Simulation summary

Crystal, System, Method, Shortest centre–ligand Zn–N bond distance [Å], Largest Zn–N separation between centre and ligand [Å], Angle between two Zn–N bonds [degrees]
gaseous Zn(NEt2)2⁺, "doublet, cation of: bis(diethylamido)zinc", ωB97X-D3(BJ), 1.785, 1.920, 180